Computed values

Compound & Case & Functional & Remark & Result \\
\hline
gas-phase reaction InI3 → InI2 + I & - & a collision-limit estimate on ωB97M(2)//PBE0-D3(BJ) & not checked against measurements & log10 of the upper limit to the high-pressure-limit rate constant (s⁻¹) at 200 °C -10.7; log10 of the upper limit to the high-pressure-limit rate constant (s⁻¹) at 300 °C -5.8; log10 of the upper limit to the high-pressure-limit rate constant (s⁻¹) at 400 °C -2.3 \\
O vacancy near the amorphous HfO$_2$/amorphous InGaZn$_4$O$_7$ interface & mixed Ga/In/Zn coordination (1/1/2), 2.0 Å inside a-InGaZn$_4$O$_7$ from interface 2, E$_F$ at the top of the a-InGaZn$_4$O$_7$ valence band, μ set by molecular O$_2$ & HISS & one site in one model; includes a wider rearrangement of the stack; not converged with the cell's size; not checked against measurements & ΔH$_f$ (q = +1) 1.71 eV \\
gas-phase reaction ZrCl3(NHiPr) → ZrHCl3 + HN=CMe2 & - & ωB97M(2)//PBE0-D3(BJ) & not checked against measurements & reaction enthalpy at 298 K 219.4 kJ mol⁻¹ \\
aqueous protolytic equilibrium [ScF(H$_2$O)$_5$]²⁺ ⇄ [ScF(OH)(H$_2$O)$_4$]⁺ + H⁺ & - & ωB97M-V/SMD//B3LYP-D4 with 12 explicit outer waters & this method missed its lab check; the method's mean absolute error on like measurements is 1.6 log units & pK_a at 25 °C 1.8; standard molar Gibbs energy of reaction at 25 °C 10.1 kJ mol⁻¹ \\
otherwise clean Al0.25Ga0.75N(10-10) & reaction H* + H* → H2(g) (recombinative desorption) at two bonded surface atoms (Ga-H and N-H), 1.29 nm² cell & transition-state theory on HSE06-D3(BJ)//r2SCAN+rVV10 & r2SCAN+rVV10 missed its lab check on barriers; one random arrangement of the alloy & decadic logarithm of the kinetic constant for passing over the barrier, k in s⁻¹, at 700 °C 0.9; decadic logarithm of the kinetic constant for passing over the barrier, k in s⁻¹, at 900 °C 3.0; decadic logarithm of the kinetic constant for passing over the barrier, k in s⁻¹, at 1100 °C 4.5 \\
hexagonal Laves phase YOs$_2$ & relaxed using the r2SCAN functional & LAK & - & G/A (ballistic) across (0001) 0.778 ×10¹⁵ S/m²; G/A (ballistic) across (10$\bar{1}$0) 0.595 ×10¹⁵ S/m²; G/A (ballistic) across (11$\bar{2}$0) 0.605 ×10¹⁵ S/m²; G/A (ballistic) across (10$\bar{1}$1) 0.693 ×10¹⁵ S/m² \\
bixbyite In$_2$O$_3$ & indium vacancy, charge +1, spin 1, on the In site with 6 O at a mean 2.19 Å, about C1 symmetry, nucleus: In with 6 O at 2.13 to 2.20 Å, 2.17 Å from the atom with the most spin & HSE & a lower, rearranged state exists; the state is in doubt & ¹¹⁵In nuclear quadrupole coupling constant -117 MHz; nuclear quadrupole coupling asymmetry η 0.42; Voronoi spin population of the atom -0.004 electrons; s-projected spin magnetization within the atom's PAW sphere -0.005 electrons; p-orbital spin population in the atom's PAW sphere -0.006 electrons; atomic d spin population ρ$_d$ (PAW sphere) 0.003 electrons \\
the gas-phase dissociation NiPr2 → NiPr + iPr & parent molecule: diisopropylaminyl radical & PBE0-D3(BJ)//ωB97X-D3(BJ) & not checked against measurements & BDE(0 K) 2.97 eV \\